First-principles data

Within HSEsol, a (11-20) slab of rhombohedral Ba2Pd6CuP (R-3m) (6.8-Å-thick slab) is found to have a N(E) within ~0.2 eV of EF of 0.314 states/eV per atom. A neutral O vacancy (site 2 of 6) in monoclinic Sc3ZrO6 (P21/m) (supercell of 40 atoms) was studied in HSEsol (remark: doubtful: the k-points may have missed a band edge, or a crossing of bands), where its N(E) within ~0.4 eV of EF equals 0.054 states/eV per atom. orthorhombic ordered Hg0.25Zn0.75Te (Pmm2) was studied in PET-OMat-S (machine-learned potential), where its arithmetic mean of the Voigt and Reuss shear moduli equals 18.93 GPa, its modulus of elasticity (Hill average) equals 49.08 GPa, its VRH Poisson's ratio equals 0.296, its polycrystalline longitudinal elastic wave velocity vl equals 3.293 km/s, its polycrystalline transverse sound velocity equals 1.772 km/s and its Debye temperature derived from elastic moduli equals 187.0 K. Within vdW-DF, cubic Mn2CoAl (F-43m) (remark: doubtful: the moment doesn't fit the electron count, so bands are partly filled on this k-mesh) is found to have a calculated E_LUMO − E_HOMO of 0.000 eV. A neutral In-on-Al antisite (site 2 of 4) in InAl3P4 (P-4m2) (32-atom cell) was studied in HSE06 hybrid DFT, where its calculated largest Eg near the Fermi energy equals 1.969 eV and its calculated E_LUMO − E_HOMO equals 1.969 eV. A neutral Al antisite on the Co site in trigonal Zr3Co2PdAl3 (P31m) (supercell of 27 atoms) was studied in GGA-PBEsol, where its N(E) within ~0.4 eV of EF equals 0.517 states/eV per atom. Within DFT-LDA, the (100) surface of Ti3Sn2N5 (C2/m) (10.0 Å film) is found to have a N(E) within ~0.2 eV of EF of 0.253 states/eV per atom. A (110) slab of cubic ScHfCuGa (F-43m) (9.2-Å-thick slab) was studied in HSE06 hybrid DFT, where its vacuum work function equals 3.98 eV. hexagonal CaMg6Y (P-6m2) was studied in r2SCAN+SOC, where its N(E) within ~0.4 eV of EF equals 0.645 states/eV per atom. Within r2SCAN+SOC, a neutral Nb antisite on the Mo site in tetragonal NbW5Mo2 (I4/mmm) (supercell of 32 atoms) is found to have a N(E) within ~0.4 eV of EF of 0.397 states/eV per atom. Within r2SCAN meta-GGA, a (100) slab of tetragonal UCuBi2 (P4/nmm) (4.5-Å-thick slab) (remark: not the ground state) is found to have a N(E) within ~0.2 eV of EF of 0.388 states/eV per atom, a spin polarisation in the vicinity of the Fermi level of 62.38 % and a maximum local spin moment of 2.748 Bohr magnetons. Within MACE-MPA-0 (machine-learned potential), Ni-site Pd in cubic HfNi4Au (F-43m) (1/16 substitution) is found to have an energy of substitution of 0.18 eV. Within HSE06 hybrid DFT, a neutral O vacancy in a sheet of vanadium(V) oxyfluoride (supercell of 40 atoms) (remark: doubtful) is found to have an ionization potential of 8.11 eV. A 2D form of triclinic AsNbO4 (P-1) (number of layers: 2) was studied in HSE06+D3, where its calculated band gap equals 4.13 eV. The (010) surface of TiPt2 (Immm) (9.4 Å film) was studied in GGA-PBEsol, where its surface energy per unit area equals 2.80 J m⁻². Within GGA-PBEsol, a (10-10) slab of hexagonal YbCdSn (P-62m) (6.5-Å-thick slab) is found to have a N(E) within ~0.2 eV of EF of 2.436 states/eV per atom. Within GGA-PBEsol, monoclinic Y4Au2InGa (C2/m) is found to have an atomic volume of 23.3 Å³ per atom. Within PET-OMat-S (machine-learned potential), a neutral Au antisite on the Mg site in monoclinic Mg2Au3Ag4 (C2/m) (36-atom cell, chemical potentials of the pure elements) is found to have a formation energy E_f of 0.95 eV. A neutral Cs self-interstitial in cubic cesium hexachloroselenate (Fm-3m) (supercell of 36 atoms) was studied in r2SCAN+D3(BJ)-ATM, where its calculated largest Eg near the Fermi energy equals 1.052 eV and its calculated E_LUMO − E_HOMO equals 0.675 eV. Within r2SCAN meta-GGA, the neutral Li interstitial in triclinic Ge3SSeTe (P1) (supercell of 36 atoms) is found to have a largest host-atom relaxation distance of 0.784 Å. B2 neptunium monotelluride was studied in PBEsol+SOC, where its N(E) within ~0.2 eV of EF equals 2.534 states/eV per atom, its maximum local spin moment equals 3.925 Bohr magnetons and its largest single-atom μ_orb (magnitude) equals 3.319 Bohr magnetons. Within HISS, a (11-20) slab of hexagonal calcium nitride chloride (P63/mmc) (3.6-Å-thick slab) is found to have a calculated band gap of 2.21 eV. RbBC4N4 (I41/a) was studied in DFT-LDA, where its calculated largest Eg near the Fermi energy equals 6.256 eV and its calculated E_LUMO − E_HOMO equals 6.256 eV. Within GGA-PBEsol, tetragonal Li2BaTiO4 (I-42m) is found to have a lattice parameter along the a axis of 5.412 Å and a c lattice constant of 7.111 Å. Zn-site Nb in chalcopyrite zinc silicon arsenide (1/10 substitution) was studied in optB86b-vdW, where its net spin magnetic moment per cell equals 0.999 Bohr magnetons and its maximum local spin moment equals 0.582 Bohr magnetons. orthorhombic IrCo5Al6 (Cmmm) was studied in PET-OMat-S (machine-learned potential), where its atomic volume equals 12.0 Å³ per atom. Within PET-OMat-S (machine-learned potential), S-site As (next to 3 Bi) in monoclinic Bi3SbS3Te3 (Cm) (1/9 substitution) (remark: doubtful: it includes the strain energy of another functional's geometry) is found to have an energy of substitution of 0.92 eV. A (010) slab of orthorhombic MnFe3Co (Imm2) (3.5-Å-thick slab) was studied in HSE06 hybrid DFT (remark: doubtful: the result may owe much to the strain of another method's geometry), where its maximum local spin moment equals 3.981 Bohr magnetons. Ta substituting for Nb in NbReS4 (P-1) (1 in 6) was studied in SevenNet-0 (machine-learned potential) (remark: doubtful: it includes the strain energy of another functional's geometry), where its energy of substitution equals -0.25 eV. Within r2SCAN meta-GGA, a neutral Na vacancy (site 2 of 2) in hexagonal sodium peroxide (P63/mmc) (supercell size: 32 atoms, chemical potential limit: O-rich) is found to have a formation energy E_f of 0.50 eV. rhombohedral Nb3WS8 (R-3m) was studied in PET-OMat-S (machine-learned potential) (remark: doubtful: it includes the strain energy of another functional's geometry), where its excess enthalpy over a mechanical mixture of R-3m NbS2 and R-3m WS2 equals 0.781 meV per atom. trigonal Ca3YAl8 (P3m1) was studied in GGA-PBEsol, where its N(E) within ~0.4 eV of EF equals 0.529 states/eV per atom.